Simulation summary

Q: What does SOGGA give for NbV2Mo [C2]?
A: The volume is 14.6 Å³/atom.